First-principles data

Compound  Space group  System  Functional  Result
triclinic BaSc2Te4O12  P-1, triclinic  uniaxial [100] strain of -2.4%  DFT (PBEsol)  calculated band gap 3.3 eV
tetragonal Ba4SnCl10  I4/m, tetragonal  -  PET-MAD-S 1.6 (machine-learned potential)  energy of formation -2.6 eV per atom
tetragonal Ba5P2OSe  P4/mmm, tetragonal  -  HSE06 hybrid DFT  volume 34 Å³ per atom
Cs2CdGeO4  I-4  -  MACE-MPA-0 (machine-learned potential)  volume 21 Å³ per atom
triclinic Pt6Cu8SnPb  P-1, triclinic  -1% biaxial strain parallel to (001)  DFT (PBEsol)  volume 14 Å³ per atom
orthorhombic Pd3Cd4  Immm, orthorhombic  -  MACE-MPA-0 (machine-learned potential)  energy of formation -0.4 eV per atom
C14 TiCr2  -  -0.75% biaxial strain parallel to (10-10)  CHGNet 0.3.0 (machine-learned potential)  energy relative to the unstrained cell 0.952 meV/atom; mean in-plane stress, positive in tension -1.442 GPa
tetragonal U2PdC2  I4/mmm, tetragonal  -  DFT-LDA  elastic constant C13 133.4 GPa; elastic constant C33 287.7 GPa; elastic constant C44 44.61 GPa; largest spin moment on one atom 0.825 μB; Poisson's ratio (Hill average) 0.388; longitudinal speed of sound in a polycrystal 4.160 km/s